First-principles data

According to r²SCAN, Rb$_{3}$K$_{2}$IO$_{6}$ (C2/m, No. 12) has a closest I–O contact distance of 1.91 Å, a closest K–O contact distance of 2.72 Å and a closest Rb–O contact distance of 2.75 Å.

According to r²SCAN, hafnium titanium indium carbide (Hf$_{2}$Ti$_{4}$In$_{2}$C) (Immm, No. 71) has a closest Ti–C contact distance of 2.11 Å, a closest Hf–C contact distance of 2.26 Å and a closest Ti–In contact distance of 3.00 Å.

At the r²SCAN level, KRaGdWO6 (F-43m) shows a closest W–O contact distance of 1.93 Å, a closest Gd–O contact distance of 2.29 Å, a closest K–O contact distance of 2.99 Å and a closest Ra–O contact distance of 2.99 Å.

At the r²SCAN level, KAu(N$_{3}$)$_{4}$ (C2/c, No. 15) shows a shortest N–N bond length of 1.14 Å, a closest Au–N contact distance of 2.04 Å and a closest K–N contact distance of 2.88 Å.